Within r²SCAN, ZnS in P63mc (hexagonal wurtzite, tensile loading parallel to [0001], cell otherwise free to deform) is found to have a stiffness of the softest long-wavelength acoustic wave (at 12.5% tensile strain) of 17.8 GPa.
Within r²SCAN, BP in F-43m ([100] tensile deformation with full transverse and shear relaxation) (remark: past the first instability in r2SCAN) is found to have a stiffness of the softest long-wavelength acoustic wave (at 30% tensile strain) of -5.6 GPa.
TaSi2 in P6222 (C40 structure, in shear on (0001) along [-12-10], other stresses relaxed) was studied in r²SCAN, where its stiffness of the softest long-wavelength acoustic wave (at 20% shear strain) equals 19.6 GPa.
Al3Sc in Pm-3m (L12 structure, tension along [111] at a constant pressure of 4 GPa, other stresses relaxed, stress and strain taken relative to the hydrostatic state) was studied in r²SCAN, where its stiffness of the softest long-wavelength acoustic wave (at 10% tensile strain) equals 41.1 GPa and its stiffness of the softest long-wavelength acoustic wave (at 15% tensile strain) equals 18.4 GPa.